Simulation summary

| Crystal | Space group | Theory | Result |
|---|---|---|---|
| orthorhombic CaIrSn | Pnma | r2SCAN | abs(C_Q) for Ir 324 MHz; maximum iridium nuclear quadrupole resonance (NQR) frequency 163 MHz |
| hexagonal AuScZn4 | P6/mmm | r2SCAN | abs(C_Q) for Au 186 MHz; maximum gold nuclear quadrupole resonance (NQR) frequency 92.9 MHz |
| tetragonal Co2IrZr5 | I4/mcm | r2SCAN | abs(C_Q) for Ir 136 MHz; maximum iridium nuclear quadrupole resonance (NQR) frequency 68.0 MHz |
| monoclinic Au2CoLa7 | C2/c | r2SCAN | abs(C_Q) for Au 220 MHz; maximum gold nuclear quadrupole resonance (NQR) frequency 113 MHz |
| tetragonal Ga10IrLa2 | I4/mmm | r2SCAN | abs(C_Q) for Ir 106 MHz; maximum iridium nuclear quadrupole resonance (NQR) frequency 53.1 MHz |
| orthorhombic CaIrSi2 | Cmcm | r2SCAN | abs(C_Q) for Ir 339 MHz; maximum iridium nuclear quadrupole resonance (NQR) frequency 182 MHz |
| orthorhombic Au2Ca2In | Immm | r2SCAN | abs(C_Q) for Au 331 MHz; maximum gold nuclear quadrupole resonance (NQR) frequency 169 MHz |
| orthorhombic CIrSr2 | Immm | r²SCAN+rVV10 | abs(C_Q) for Ir 1766 MHz; maximum iridium nuclear quadrupole resonance (NQR) frequency 883 MHz |
| orthorhombic AuNiPd14 | Amm2 | r2SCAN | abs(C_Q) for Au 68.2 MHz; maximum gold nuclear quadrupole resonance (NQR) frequency 36.1 MHz |
| VAu | C2/m | r2SCAN | abs(C_Q) for Au 33.7 MHz; maximum gold nuclear quadrupole resonance (NQR) frequency 16.9 MHz |
| Li2ScTiS4 | P2/m | r2SCAN | abs(C_Q) for Ti 31.4 MHz; maximum titanium nuclear quadrupole resonance (NQR) frequency 6.68 MHz |
| orthorhombic AuNaSe3Th | Cmcm | r²SCAN+rVV10 | abs(C_Q) for Au 123 MHz; maximum gold nuclear quadrupole resonance (NQR) frequency 65.5 MHz |